First-principles data

Crystal & Space group & Method & Calculated E$_{g}$^dir [eV] \\
\hline
AgP$_{2}$ (silver diphosphide) & P2$_{1}$/c & HSE06 hybrid DFT & 1.34 \\
CrF$_{4}$ (chromium tetrafluoride) & P4$_{2}$/mnm & DFT (PBE) & 0.48 \\
Rb2LiNbS4 & Fddd & HSE06 hybrid DFT & 3.28 \\
AuSiP & R3m & HSE06 hybrid DFT & 1.64 \\